DFT results

Calculations on Ag4Br3Cl in Pm-3m with SevenNet-0 (machine-learned potential) yield a volume of 24 Å³/atom.
With DFT (PBE), we obtain for Se substituting for P (site 5 of 6) in a sheet of GeSiP2 (16.7% Se) an a of 3.572 angstrom, a b-axis length of 21.65 angstrom, a height difference Δz between the highest and lowest atoms of 4.841 angstrom, a doped-site bond distance d_avg, averaged over the 3 nearest neighbours of 2.537 angstrom and a ΔA_atom/A_atom of 2.284 %.
With PBE+D3(BJ), we obtain for a sheet of Td-WSe2 in Pmn21 (2 layers) a cleavage energy E_cl of 0.6 J m-2.
With PBE+D3(BJ), we obtain for a sheet of Bi3SbS3Te3 in Pm (1 layer) a ΔE_f of -0.2 eV per atom.